Simulation summary

Within PBEsol, the ordered OsGe0.25Si0.75 (001) surface (P4/mmm, tetragonal) is found to have a workfunction of 4.45 eV.